Relaxed structures from a DFT study of Ni on Ga's site at the Ga core of the 30° Shockley partial in GaP (F-43m)

They can include metastable forms and reference structures, such as a clean host or a free molecule. Learned potentials proposed many of the starting structures, and made any amorphous part.

The defect in the dipole's cell (Ga287NiP288, charge +3), relaxed in r2SCAN:
576
Lattice="20.6184 -18.908 0.9328 19.5518 18.908 -0.8187 0 0 15.4207" pbc="T T T"
P 12.013 9.048 -0.335
Ga 27.623 9.817 -0.273
P 16.53 5.903 -0.166
Ga 25.426 6.691 -0.175
P 18.735 9.042 -0.156
P 25.407 9.04 -0.191
Ga 14.253 9.837 -0.232
P 14.274 12.216 -0.227
Ga 16.594 3.546 -0.095
Ga 23.268 3.541 -0.058
P 23.217 5.895 -0.124
Ga 18.758 6.682 -0.132
Ga 20.961 9.823 -0.147
P 20.965 12.182 -0.125
Ga 16.523 12.98 -0.144
Ga 23.187 12.964 -0.148
P 16.58 15.346 -0.076
P 23.209 15.322 -0.084
P 21.063 2.748 -0.04
Ga 18.83 16.141 -0.041
P 12.473 -0.442 0.147
P 18.973 -0.394 0.087
P 25.617 -0.402 0.124
Ga 14.628 0.399 0.066
Ga 21.186 0.392 0.082
Ga 27.775 0.442 0.082
P 16.887 -3.539 0.213
P 23.595 -3.543 0.232
Ga 19.103 -2.751 0.189
Ga 12.494 -2.807 0.28
Ga 25.819 -2.756 0.276
P 28.167 -6.67 0.407
Ga 10.316 -6.059 0.448
P 30.424 -3.452 0.421
Ga 30.402 -5.857 0.498
P 10.347 -3.746 0.455
P 8.074 -6.75 0.569
Ga 5.864 -2.791 0.682
Ga 32.698 -2.758 0.764
P 5.905 -0.414 0.816
Ga 3.758 0.426 0.914
P 32.957 -0.385 1.04
P 39.614 -0.397 1.033
Ga 37.413 0.415 1.07
P 4.062 2.774 1.145
Ga 6.333 3.541 1.217
P 6.386 5.904 1.321
Ga 30.958 0.639 1.448
Ga 33.215 3.649 1.38
P 33.211 5.979 1.453
Ga 8.64 6.656 1.507
P 9.213 -0.604 1.615
P 10.986 2.697 1.63
P 30.988 2.918 1.593
Ga 28.761 6.707 1.618
P 28.752 9.053 1.634
Ga 10.891 9.848 1.569
Ga 13.212 3.532 1.743
P 13.16 5.895 1.667
Ga 15.395 6.685 1.743
P 15.379 9.052 1.71
Ga 24.293 9.821 1.744
Ga 26.574 3.578 1.811
P 19.879 5.896 1.806
P 26.551 5.923 1.75
Ga 22.098 6.681 1.801
P 22.075 9.037 1.779
Ga 17.617 9.827 1.766
P 17.632 12.191 1.785
P 24.292 12.174 1.763
Ga 19.865 12.974 1.81
P 17.721 2.753 1.858
P 24.39 2.755 1.882
Ga 19.94 3.539 1.875
P 19.915 15.337 1.878
Ga 22.145 16.134 1.87
P 15.654 -0.396 2.047
P 22.316 -0.4 2.029
P 28.985 -0.379 2.035
Ga 11.304 0.373 1.999
Ga 17.864 0.398 2.014
Ga 24.511 0.403 2.027
P 18.016 -16.131 2.09
Ga 20.248 -15.333 2.069
P 20.236 -3.538 2.126
Ga 15.779 -2.754 2.142
Ga 22.456 -2.757 2.14
P 20.301 -12.974 2.153
Ga 15.883 -12.16 2.203
Ga 22.536 -12.191 2.171
P 15.874 -9.812 2.237
P 22.554 -9.828 2.205
Ga 18.097 -9.031 2.2
P 18.07 -6.677 2.191
P 24.782 -6.684 2.236
Ga 20.294 -5.896 2.182
P 13.575 -3.56 2.225
P 26.986 -3.53 2.235
Ga 24.79 -9.051 2.256
Ga 13.614 -5.918 2.261
Ga 27.018 -5.904 2.311
Ga 9.19 -2.891 2.306
Ga 29.225 -2.746 2.294
P 29.277 -9.867 2.403
Ga 11.42 -9.072 2.364
P 11.406 -6.726 2.395
P 31.528 -6.671 2.457
Ga 6.958 -5.965 2.509
Ga 33.779 -5.921 2.634
P 6.975 -3.614 2.557
Ga 7.212 0.389 2.626
P 33.829 -3.544 2.695
Ga 36.095 -2.772 2.79
P 2.726 -0.405 2.844
Ga 0.532 0.412 2.885
P 36.267 -0.399 2.976
Ga 34.1 0.466 3.002
P 7.5 2.708 3.132
P 34.255 2.809 3.285
Ga 32.109 6.736 3.407
Ga 9.78 3.441 3.483
Ga 29.847 3.653 3.545
P 9.773 5.833 3.466
P 29.883 5.978 3.544
P 12.012 9.042 3.521
Ga 12.011 6.659 3.57
Ga 14.254 9.824 3.628
Ga 27.633 9.829 3.577
P 14.276 12.198 3.639
P 14.349 2.746 3.714
P 27.697 2.791 3.745
P 16.522 5.9 3.689
P 23.223 5.902 3.731
Ga 18.754 6.681 3.724
Ga 25.432 6.7 3.682
P 18.735 9.042 3.698
P 25.414 9.049 3.663
Ga 20.963 9.826 3.708
P 20.976 12.188 3.729
Ga 16.52 12.972 3.713
Ga 23.202 12.975 3.706
P 21.07 2.751 3.815
Ga 16.582 3.538 3.763
Ga 23.273 3.548 3.799
P 16.573 15.339 3.782
P 23.254 15.338 3.769
Ga 18.818 16.134 3.815
P 19.004 -0.396 3.94
Ga 14.475 0.395 3.943
Ga 21.205 0.397 3.94
Ga 27.838 0.455 3.936
P 21.338 -16.133 3.99
Ga 16.937 -15.317 4.033
Ga 23.58 -15.337 4.011
Ga 19.116 -2.753 4.044
P 12.232 -0.417 4.044
P 25.665 -0.401 3.967
P 16.97 -12.963 4.116
P 23.643 -12.978 4.102
Ga 19.2 -12.178 4.089
P 19.205 -9.82 4.125
Ga 21.435 -9.04 4.129
P 21.416 -6.679 4.118
Ga 16.957 -5.898 4.12
Ga 23.647 -5.905 4.15
P 16.904 -3.543 4.066
P 23.597 -3.54 4.087
Ga 12.441 -2.77 4.139
Ga 25.825 -2.763 4.131
Ga 25.887 -12.204 4.172
P 25.914 -9.835 4.196
Ga 14.765 -9.041 4.177
P 14.741 -6.691 4.174
P 12.548 -9.838 4.259
Ga 28.156 -9.062 4.306
P 28.164 -6.678 4.264
Ga 10.262 -5.9 4.311
P 10.223 -3.511 4.324
P 30.421 -3.475 4.283
P 8.065 -6.727 4.423
Ga 30.403 -5.876 4.357
Ga 5.937 -2.794 4.532
Ga 32.696 -2.775 4.619
P 6.183 -0.426 4.627
Ga 3.938 0.398 4.736
P 32.944 -0.392 4.901
P 39.566 -0.402 4.892
Ga 37.378 0.419 4.931
P 4.092 2.76 4.99
Ga 6.351 3.529 5.057
Ga 33.22 3.657 5.249
P 6.395 5.897 5.166
P 33.214 5.986 5.32
Ga 30.975 0.645 5.416
Ga 8.644 6.655 5.356
Ga 10.892 9.846 5.426
P 10.944 2.673 5.511
P 30.993 2.925 5.469
P 13.148 5.879 5.528
Ga 28.755 6.731 5.491
P 28.75 9.069 5.493
Ga 13.192 3.508 5.609
P 26.554 5.921 5.605
Ga 15.387 6.675 5.602
P 15.376 9.043 5.571
P 22.074 9.037 5.633
Ga 17.615 9.822 5.621
Ga 24.293 9.818 5.6
P 17.633 12.188 5.64
P 24.288 12.169 5.624
P 17.724 2.754 5.709
P 24.394 2.753 5.735
Ga 19.941 3.541 5.727
Ga 26.578 3.574 5.673
P 19.88 5.898 5.66
Ga 22.099 6.682 5.655
Ga 19.867 12.974 5.662
P 19.919 15.337 5.725
Ga 22.151 16.139 5.711
P 15.672 -0.4 5.845
Ga 17.873 0.399 5.836
P 18.007 -16.129 5.945
Ga 20.242 -15.329 5.924
P 22.33 -0.398 5.883
P 28.993 -0.384 5.911
Ga 24.534 0.4 5.877
P 20.297 -12.971 6.009
Ga 22.532 -12.185 6.028
Ga 20.295 -5.895 6.041
P 13.577 -3.563 6.047
P 20.237 -3.536 5.986
Ga 15.781 -2.757 5.982
Ga 22.458 -2.756 5.997
Ga 11.178 0.364 6.049
Ga 15.888 -12.156 6.062
P 15.875 -9.809 6.098
P 22.552 -9.824 6.061
Ga 24.789 -9.05 6.113
Ga 18.099 -9.029 6.058
P 18.071 -6.674 6.051
P 24.782 -6.683 6.093
Ga 13.619 -5.918 6.102
P 26.987 -3.533 6.093
Ga 11.422 -9.069 6.187
P 11.409 -6.727 6.187
Ga 27.018 -5.908 6.168
Ga 29.227 -2.759 6.158
P 29.279 -9.869 6.257
P 31.527 -6.675 6.318
Ga 6.955 -5.98 6.379
Ga 9.159 -2.89 6.375
Ga 33.778 -5.923 6.492
P 6.953 -3.632 6.452
P 33.826 -3.546 6.554
Ga 36.093 -2.775 6.649
P 2.755 -0.397 6.633
Ga 0.554 0.412 6.691
Ga 7.084 0.407 6.679
P 36.259 -0.401 6.842
Ga 34.092 0.467 6.883
P 7.464 2.736 7.01
P 9.157 -0.598 7.061
P 34.257 2.808 7.147
P 9.766 5.848 7.325
Ga 32.103 6.757 7.271
Ga 9.758 3.463 7.353
Ga 29.85 3.655 7.43
P 29.882 5.982 7.407
Ga 12.008 6.665 7.428
P 12.012 9.048 7.38
Ga 27.627 9.812 7.444
P 16.529 5.904 7.545
Ga 25.428 6.693 7.538
P 25.408 9.04 7.519
Ga 14.253 9.831 7.487
P 14.276 12.208 7.501
P 14.372 2.745 7.567
P 27.699 2.789 7.604
Ga 16.593 3.547 7.615
P 23.219 5.896 7.585
Ga 18.758 6.683 7.579
P 18.735 9.042 7.554
Ga 20.961 9.823 7.563
P 20.966 12.182 7.585
Ga 16.524 12.975 7.568
Ga 23.187 12.964 7.562
P 16.583 15.341 7.635
P 23.21 15.322 7.626
P 21.064 2.749 7.669
Ga 23.27 3.542 7.653
Ga 18.833 16.139 7.668
P 21.344 -16.133 7.835
P 18.976 -0.392 7.795
P 25.667 -0.4 7.824
Ga 14.626 0.4 7.777
Ga 21.19 0.393 7.79
Ga 27.84 0.452 7.814
Ga 16.938 -15.317 7.893
Ga 23.588 -15.34 7.854
P 23.646 -12.979 7.949
Ga 19.201 -12.178 7.947
P 16.889 -3.535 7.923
P 23.599 -3.54 7.943
Ga 19.105 -2.749 7.899
P 12.472 -0.442 7.858
P 16.972 -12.964 7.974
Ga 25.892 -12.212 8.021
P 19.207 -9.821 7.981
P 25.916 -9.84 8.05
Ga 14.757 -9.032 8.035
Ga 21.437 -9.04 7.987
P 14.728 -6.68 8.032
P 21.419 -6.679 7.974
Ga 16.948 -5.893 7.977
Ga 23.648 -5.903 8.006
Ga 12.494 -2.807 7.992
Ga 25.826 -2.762 7.989
P 12.531 -9.807 8.118
P 28.164 -6.679 8.121
P 30.421 -3.471 8.146
Ga 28.157 -9.063 8.161
Ga 10.317 -6.06 8.16
Ga 30.402 -5.871 8.216
P 10.347 -3.746 8.167
P 8.076 -6.754 8.283
Ga 5.865 -2.792 8.392
Ga 32.698 -2.766 8.478
P 5.905 -0.415 8.525
Ga 3.759 0.427 8.622
P 39.626 -0.398 8.732
P 32.942 -0.391 8.777
Ga 37.43 0.416 8.771
P 4.062 2.774 8.854
Ga 6.334 3.542 8.927
P 6.387 5.906 9.033
Ga 33.218 3.649 9.114
P 33.214 5.98 9.172
Ga 8.64 6.658 9.22
P 9.212 -0.604 9.325
P 10.986 2.697 9.341
P 30.995 2.923 9.342
Ga 10.891 9.854 9.285
Ga 30.99 0.639 9.403
P 13.16 5.895 9.379
Ga 28.76 6.708 9.368
P 15.381 9.049 9.425
P 28.752 9.054 9.361
Ga 13.212 3.531 9.454
Ga 26.576 3.576 9.531
P 19.879 5.896 9.516
P 26.551 5.921 9.461
Ga 15.396 6.683 9.456
Ga 22.099 6.681 9.511
P 22.075 9.037 9.488
Ga 17.618 9.827 9.478
Ga 24.294 9.821 9.455
P 17.633 12.191 9.498
P 24.292 12.174 9.474
Ga 19.866 12.975 9.52
P 17.721 2.753 9.568
P 24.392 2.753 9.587
Ga 19.94 3.539 9.584
P 19.915 15.337 9.589
Ga 22.146 16.135 9.58
P 22.326 -0.399 9.728
Ga 11.303 0.373 9.71
Ga 17.865 0.398 9.722
Ga 24.526 0.4 9.728
P 18.018 -16.13 9.798
Ga 20.25 -15.332 9.777
P 20.237 -3.537 9.836
Ga 22.457 -2.755 9.85
P 15.655 -0.396 9.756
P 28.975 -0.374 9.783
P 20.302 -12.973 9.864
Ga 15.885 -12.158 9.917
Ga 22.537 -12.19 9.882
P 15.874 -9.812 9.949
P 22.554 -9.827 9.917
Ga 18.098 -9.031 9.911
P 18.071 -6.676 9.902
P 24.782 -6.683 9.948
Ga 20.295 -5.895 9.893
P 13.575 -3.56 9.936
Ga 15.78 -2.754 9.853
Ga 24.79 -9.05 9.966
Ga 13.615 -5.918 9.974
Ga 27.017 -5.901 10.023
P 26.984 -3.528 9.95
Ga 9.19 -2.891 10.017
Ga 29.22 -2.741 10.017
P 29.278 -9.864 10.117
Ga 11.42 -9.071 10.082
P 11.406 -6.726 10.109
P 31.526 -6.662 10.179
Ga 6.958 -5.965 10.22
P 6.974 -3.613 10.267
Ga 7.21 0.389 10.336
Ga 33.775 -5.904 10.354
P 33.824 -3.519 10.42
Ga 36.1 -2.77 10.5
P 2.728 -0.404 10.552
Ga 0.536 0.413 10.592
P 36.322 -0.405 10.674
Ga 34.165 0.442 10.723
P 7.5 2.708 10.843
P 34.272 2.797 11
Ga 32.099 6.717 11.131
Ga 9.78 3.442 11.194
P 9.774 5.835 11.178
P 12.014 9.045 11.233
Ga 29.876 3.583 11.342
P 29.886 5.93 11.28
Ga 12.011 6.661 11.282
Ga 14.254 9.83 11.34
Ga 27.629 9.835 11.294
P 14.35 2.745 11.424
P 16.524 5.897 11.4
P 23.221 5.899 11.44
Ga 18.755 6.68 11.434
Ga 25.43 6.697 11.394
P 18.736 9.042 11.409
P 25.412 9.048 11.374
Ga 20.964 9.826 11.418
P 14.277 12.206 11.351
P 20.976 12.188 11.439
Ga 16.522 12.976 11.425
Ga 23.202 12.975 11.417
P 21.069 2.75 11.523
P 27.688 2.79 11.452
Ga 16.584 3.536 11.474
Ga 23.273 3.544 11.507
P 16.574 15.342 11.494
P 23.253 15.339 11.48
Ga 18.818 16.136 11.526
P 19.006 -0.398 11.646
Ga 21.207 0.395 11.642
P 21.339 -16.131 11.698
Ga 16.939 -15.317 11.746
Ga 23.581 -15.335 11.721
P 25.651 -0.393 11.674
Ga 14.476 0.394 11.653
Ga 27.83 0.459 11.697
P 16.973 -12.964 11.828
P 23.646 -12.975 11.812
Ga 19.201 -12.177 11.802
P 19.205 -9.82 11.836
Ga 21.436 -9.038 11.841
P 21.417 -6.678 11.83
Ga 16.954 -5.903 11.831
P 16.902 -3.546 11.777
P 23.596 -3.539 11.798
Ga 19.114 -2.755 11.754
Ga 25.82 -2.746 11.843
P 12.233 -0.417 11.754
Ga 25.889 -12.199 11.883
P 25.917 -9.828 11.907
Ga 14.761 -9.05 11.89
P 14.739 -6.698 11.886
Ga 23.648 -5.901 11.861
Ga 12.441 -2.77 11.85
P 12.546 -9.853 11.974
Ga 28.159 -9.05 12.018
P 28.169 -6.662 11.976
Ga 10.261 -5.899 12.023
P 10.223 -3.511 12.036
P 30.421 -3.433 12.004
P 8.063 -6.723 12.136
Ga 30.403 -5.842 12.076
Ga 5.936 -2.792 12.242
Ga 32.68 -2.657 12.319
P 6.18 -0.424 12.338
Ga 3.935 0.399 12.449
P 39.58 -0.402 12.603
P 32.938 -0.232 12.583
Ga 37.395 0.419 12.646
P 4.091 2.762 12.701
Ga 6.351 3.531 12.768
P 6.396 5.9 12.876
Ga 33.149 3.563 12.964
P 33.19 5.92 13.03
Ni 30.973 0.447 13.112
Ga 8.645 6.659 13.066
Ga 10.894 9.856 13.135
P 30.991 2.62 13.171
P 10.945 2.673 13.221
P 13.149 5.879 13.238
Ga 28.753 6.724 13.2
P 28.748 9.065 13.203
Ga 13.193 3.508 13.319
P 26.549 5.919 13.316
Ga 15.389 6.674 13.311
P 15.378 9.043 13.278
P 22.073 9.035 13.344
Ga 17.616 9.824 13.332
Ga 24.291 9.817 13.31
P 24.286 12.169 13.334
P 17.725 2.752 13.419
P 24.388 2.752 13.445
Ga 19.943 3.539 13.436
Ga 26.575 3.57 13.382
P 19.88 5.895 13.37
Ga 22.099 6.68 13.365
P 17.634 12.189 13.351
Ga 19.867 12.975 13.373
P 19.919 15.338 13.437
Ga 22.15 16.14 13.422
Ga 17.876 0.397 13.545
Ga 20.245 -15.327 13.636
P 15.673 -0.402 13.554
P 22.315 -0.401 13.593
P 29.006 -0.212 13.645
Ga 24.515 0.398 13.58
P 18.014 -16.127 13.656
P 20.303 -12.968 13.72
Ga 22.536 -12.179 13.738
P 20.232 -3.541 13.696
Ga 15.781 -2.759 13.692
Ga 22.453 -2.759 13.706
Ga 15.865 -12.191 13.773
P 15.863 -9.835 13.809
P 22.559 -9.816 13.771
Ga 18.089 -9.043 13.769
Ga 24.797 -9.037 13.823
P 18.064 -6.685 13.762
P 24.795 -6.664 13.803
Ga 13.618 -5.921 13.812
Ga 20.289 -5.901 13.751
P 13.577 -3.565 13.757
P 27.008 -3.481 13.802
Ga 11.178 0.364 13.759
Ga 11.419 -9.074 13.897
P 11.408 -6.73 13.897
Ga 27.034 -5.872 13.877
Ga 29.248 -2.631 13.866
P 29.282 -9.863 13.967
P 31.53 -6.661 14.025
Ga 6.951 -5.975 14.089
Ga 9.159 -2.888 14.085
Ga 33.774 -5.888 14.188
P 6.951 -3.628 14.162
P 33.819 -3.497 14.243
P 2.752 -0.396 14.348
Ga 36.095 -2.756 14.357
Ga 0.55 0.413 14.41
Ga 7.083 0.408 14.39
Ga 34.095 0.462 14.547
P 36.275 -0.391 14.554
P 7.463 2.737 14.72
P 9.157 -0.597 14.771
P 34.269 2.8 14.857
Ga 29.875 3.578 15.046
P 9.766 5.848 15.034
Ga 32.091 6.737 14.967
Ga 9.758 3.463 15.062
P 29.883 5.931 15.089
Ga 12.009 6.665 15.136
P 14.372 2.744 15.277
P 27.693 2.79 15.317
P 21.344 -16.132 15.548
Ga 16.936 -15.319 15.602
Ga 23.588 -15.339 15.566
P 16.973 -12.967 15.684
P 23.648 -12.978 15.659
Ga 19.2 -12.179 15.655
Ga 25.893 -12.209 15.731
P 19.207 -9.822 15.691
Ga 14.751 -9.042 15.742
Ga 21.436 -9.04 15.696
P 14.725 -6.688 15.741
P 21.418 -6.681 15.684
Ga 16.945 -5.897 15.687
Ga 23.647 -5.903 15.715
P 12.527 -9.823 15.823
P 25.918 -9.836 15.759
Ga 28.159 -9.057 15.869
